Crystal & System & Functional & Remark & Thermodynamic energy threshold E$_{thr}$ at 0 K [eV] \\
\hline
gas-phase reaction e + Rh(SiH$_3$)(CO)$_4$ → CO⁺ + Rh(SiH$_3$)(CO)$_3$ + 2e & - & B2GP-PLYP-D3(BJ)//ωB97X-D3(BJ) & not checked against measurements & 15.06 \\
gas-phase reaction e + SO$_2$Cl → SOCl + O⁺ + 2e & - & PBE0-D3(BJ)//ωB97X-D3(BJ) & not checked against measurements & 17.46 \\
gas-phase dissociative ionization e⁻ + CuF(dmap) → Cu(dmap)⁺ + F + 2 e⁻ & dmap: 1-dimethylamino-2-propoxo & ωB97M-V//ωB97X-D3(BJ) & not checked against measurements & 11.53 \\
loss of neutral OAc on electron ionization of gas-phase In(OAc) to leave In⁺ and 2 free electrons & - & ωB97M-V//ωB97X-D3(BJ) & not checked against measurements & 10.18 \\
polar dissociation of an isolated ZnCl$_2$(CO) molecule to ZnCl(CO)⁺ and Cl⁻ by electron impact & - & B2GP-PLYP-D3(BJ)//ωB97X-D3(BJ) & not checked against measurements & 7.99 \\
the gas-phase ion-pair formation e⁻ + BMe2(OAc) → BMe2⁺ + OAc⁻ + e⁻ & - & CCSD(T)//ωB97X-D3(BJ) & not checked against measurements & 8.60 \\
electron-impact fragmentation of GeH$_2$(NH$_2$)$_2$ gas into the positive ion GeH$_2$(NH$_2$)⁺ and the negative ion NH$_2$⁻ & - & CCSD(T)//ωB97X-D3(BJ) & not checked against measurements & 9.72 \\
the gas-phase dissociative electron attachment e⁻ + TaCl2I → TaCl2⁻ + I & - & CCSD(T)//ωB97X-D3(BJ) & not checked against measurements; a ground state's spin is unsure & 1.61 \\
gas-phase dissociative ionization e⁻ + V(O)Me2 → VMe2⁺ (rearranged) + O + 2 e⁻ & - & CCSD(T)//ωB97X-D3(BJ) & not checked against measurements; a large triples correction & 13.51 \\
electron-impact fragmentation of AlH$_2$(SiH$_3$) gas into the positive ion AlH$_2$⁺ and the negative ion SiH$_3$⁻ & - & CCSD(T)//ωB97X-D3(BJ) & not checked against measurements & 8.70 \\
gas-phase dissociative ionization e⁻ + AuMe(PF3) → Au(PF3)⁺ + CH3 + 2 e⁻ & - & PBE0-D3(BJ)//ωB97X-D3(BJ) & not checked against measurements & 10.52 \\
gas-phase reaction e + MgH(OH) → Mg(OH) + H⁺ + 2e & - & ωB97M-V//ωB97X-D3(BJ) & not checked against measurements & 16.53 \\
the gas-phase dissociative electron attachment e⁻ + AsH2Et → AsHEt⁻ + H & - & PBE0-D3(BJ)//ωB97X-D3(BJ) & not checked against measurements & 2.08 \\
the gas-phase ion-pair formation e⁻ + CrMe2 → CrMe⁺ + CH3⁻ + e⁻ & - & ωB97M-V//ωB97X-D3(BJ) & not checked against measurements & 9.17 \\
gas-phase dissociative ionization e⁻ + IrCp(PH3) → Ir(PH3)⁺ + Cp + 2 e⁻ & - & r²SCAN-D4//ωB97X-D3(BJ) & not checked against measurements & 10.71 \\
gas-phase dissociative electron attachment e⁻ + MoCp(CO)3 → Mo(CO)3 + Cp⁻ & - & PBE0-D3(BJ)//ωB97X-D3(BJ) & not checked against measurements & 2.09 \\
gas-phase dissociative ionization e⁻ + TiMe → Ti⁺ + CH3 + 2 e⁻ & - & PBE0-D3(BJ)//ωB97X-D3(BJ) & not checked against measurements & 8.90 \\
the gas-phase ion-pair formation e⁻ + Si(OH)3(OMe) → Si(OH)2(OMe)⁺ + OH⁻ + e⁻ & - & ωB97M-V//ωB97X-D3(BJ) & not checked against measurements & 10.57 \\
gas-phase DEA reaction GeHF$_3$ + e⁻ → GeF$_3$ + H⁻ & - & PBE0-D3(BJ)//ωB97X-D3(BJ) & not checked against measurements & 2.89 \\
gas-phase dissociative ionization e⁻ + Mg(OH)(OtBu) → Mg(OtBu) + OH⁺ + 2 e⁻ & - & B2GP-PLYP-D3(BJ)//ωB97X-D3(BJ) & not checked against measurements & 17.52 \\
gas-phase DEA reaction TaClBr$_2$ + e⁻ → TaBr$_2$ + Cl⁻ & - & PBE0-D3(BJ)//ωB97X-D3(BJ) & not checked against measurements; a ground state's spin is unsure & 1.21 \\
electron-attachment-induced OH loss from gas-phase Si(OH)$_4$ giving Si(OH)$_3$⁻ & - & r²SCAN-D4//ωB97X-D3(BJ) & not checked against measurements & 4.51 \\
the gas-phase dissociative electron attachment e⁻ + VH2 → VH + H⁻ & - & ωB97M-V//ωB97X-D3(BJ) & not checked against measurements & 1.78 \\
gas-phase dissociative electron attachment e⁻ + BMe2(NSi2H6) → BMe2⁻ + NSi2H6 & - & CCSD(T)//ωB97X-D3(BJ) & not checked against measurements & 5.67 \\